Calculated properties

Within PET-OMAD-S (machine-learned potential), Ag4SnSb (P4/mmm) is found to have a wavenumber of the lowest-lying optical phonon at the Brillouin zone centre (negative if imaginary) of 48.47 cm-1.
A neutral Cd vacancy (site 2 of 4) in Cd4HgSSe4 (Imm2) (30-atom cell) was studied in DFT-r2SCAN, where its average outward breathing displacement of the defect's nearest neighbours equals -0.115 Å and its maximum host-atom displacement Δr_max equals 0.263 Å.